| Crystal | Symmetry | Case | experiment | Functional | Remark | Result |
|---|---|---|---|---|---|---|
| SrAgZn₂In | #5 | Au_Ag, 1 in 5 | - | PET-MAD-S 1.6 (machine-learned potential) | - | substitutional energy -0.88 eV |
| AgInTe2 | I-42d | I substituting for Te, 1 in 16 | - | r2SCAN+SOC | doubtful: it includes the strain energy of another functional's geometry | substitutional energy 0.57 eV |
| W₂C | - | (11-20)-oriented film, about 10 Å thick, with V for the outermost W | - | r2SCAN meta-GGA | doubtful | WF 3.42 eV |
| Hf₅ZrRu₆ | #65 | - | - | PET-OMat-S (machine-learned potential) | - | lowest zone-center optical phonon frequency (negative if imaginary) 88.16 1/cm |
| Ti₄Co | #87 | - | - | DFT (PBEsol) | - | volume per atom 14.8 Å³ per atom |
| Hf4NiAl | I422 | Ga substituting for Al, 1 in 4 | - | r2SCAN meta-GGA | - | lattice parameter a 6.674 Å; lattice parameter c 5.054 Å; average bond length at the dopant site (2 nearest neighbors) 2.542 Å; volume change per atom -0.261 % |
| Cs₄Rb₄ZnHgBi₄ | #12 | - | - | PET-MAD-S 1.6 (machine-learned potential) | - | volume per atom 54.6 Å³ per atom |
| ScHfN₂ | #123 | Ti_Hf, 1 in 8 | - | r2SCAN meta-GGA | - | lattice parameter a 3.178 Å; lattice parameter c 4.476 Å; average bond length at the dopant site (6 nearest neighbors) 2.242 Å; volume change per atom -1.003 % |
| K₂NbSnO₆ | #225 | As_Sn, 1 in 4 | - | DFT (PBEsol) | - | density of states N(E) averaged over approximately EF ± 0.4 eV 0.408 states/eV per atom |
| CaTi₂O₄ | #63 | Zr_Ti, 1 in 12 | - | r2SCAN meta-GGA | - | substitutional energy -0.01 eV |
| VCo₄Al₅ | #123 | - | - | r2SCAN+rVV10 | - | ΔHf -0.48 eV per atom |
| Ga₅Al₃As₄Sb₄ | #8 | Sn_Sb (site 1 of 4), 1 in 8 | - | HSE06 hybrid DFT | doubtful | total spin magnetic moment of the cell 0.000 μB; max. atomic spin moment ms 0.000 μB |
| CaLaZnIn | #216 | Pb_In, 1 in 8 | - | SevenNet-0 (machine-learned potential) | - | substitutional energy -0.37 eV |
| Ta2CSb2 | R-3m | - | - | MS-B86bl | - | density of states N(E) averaged over approximately EF ± 0.2 eV 0.427 states/eV per atom |
| SrRhGa₃(1 0 0) slab | #107 | 13.0 Å film | - | HSEsol | - | WF 3.57 eV |
| Y2RuNi3P4 | P-4m2 | Sb substituting for P (site 2 of 3), 1 in 16 | - | PET-OMAD-S (machine-learned potential) | - | substitutional energy 2.17 eV |
| RbZnInAs₂ | #12 | Cu_Zn, 1 in 6 | - | DFT-LDA | doubtful: it includes the strain energy of another functional's geometry | substitutional energy 0.68 eV |
| Mg2SiO4 | Cmc21 | - | Mg2SiO4 (forsterite, Pnma): optical gap 7.5 eV (single crystal, onset of absorption, possibly excitonic, band gap may be higher, optical transmission) | HSE06 hybrid DFT | - | computed largest energy gap near the Fermi level 6.730 eV; computed HOMO-LUMO energy gap ΔEHL 6.730 eV |
| MnNi₄Ge₆ | #121 | - | - | MACE-MPA-0 (machine-learned potential) | - | volume per atom 15.4 Å³ per atom |
| Hf₂ZrTiN₄(11-20) slab | #156 | 7.7 Å film | - | r2SCAN meta-GGA | - | computed energy band gap 0.00 eV |
| Ni₃Cu₂Al | #147 | neutral Hᵢ, 36-atom cell | - | WC | - | density of states N(E) averaged over approximately EF ± 0.4 eV 0.812 states/eV per atom |
| InGa₇Se₅S₃ | #156 | neutral Gaᵢ, 48-atom cell, from the pure elements | - | SCAN+rVV10 | doubtful: it includes the strain energy of another functional's geometry | E_f 2.16 eV |
| BaAgBiTe₃ | #11 | - | - | DFT (PBEsol) | - | lowest zone-center optical phonon frequency (negative if imaginary) 23.80 1/cm |
| MgCd₂ZnSe₄ | #111 | neutral Cdᵢ, 32-atom cell, from the pure elements | - | PET-OMAD-S (machine-learned potential) | - | E_f 2.16 eV |
| MgB | #166 | - | - | r2SCAN meta-GGA | - | lattice parameter a 3.123 Å; lattice parameter c 17.94 Å; density ρ 2.309 g/cm^3; mean distance to the closest neighbouring atom 2.125 Å; closest atom–atom distance 1.803 Å |
| Ba₃Ti₂MnO₉ | #164 | neutral Mn_Ti, 45-atom cell, from the pure elements | - | vdW-DF-C09 | doubtful: it includes the strain energy of another functional's geometry | E_f 5.15 eV |
| La₃Fe₂N₃P₂ | #139 | - | - | DFT (PBEsol) | - | density of states N(E) averaged over approximately EF ± 0.2 eV 0.423 states/eV per atom; G_VRH 95.19 GPa; polycrystalline Young's modulus (Hill) 240.5 GPa; elastic tensor component C11 283.3 GPa; elastic tensor component C12 116.0 GPa; elastic tensor component C13 95.61 GPa |
| Mn2VB4 | P1 | - | - | SevenNet-0 (machine-learned potential) | - | transverse elastic wave velocity in the polycrystal 3.943 km/s; Debye temperature from elastic constants 653.7 K |
| Sr₂CuGa | #160 | Zr_Sr (site 1 of 2), 1 in 14 | - | DFT (PBEsol) | - | density of states N(E) averaged over approximately EF ± 0.4 eV 0.832 states/eV per atom |
| hcp Ag | - | Hf_Ag, 1 in 36 | - | DFT (PBEsol) | - | density of states N(E) averaged over approximately EF ± 0.4 eV 0.327 states/eV per atom |
| NiZnAs | #216 | neutral As_Ni, 24-atom cell, from the pure elements | - | mBEEF | doubtful: it includes the strain energy of another functional's geometry | E_f 1.67 eV |
| Cu₂FeAlO₄(10-10) slab | #164 | 12.2 Å film | - | r2SCAN meta-GGA | - | ionization energy 4.95 eV |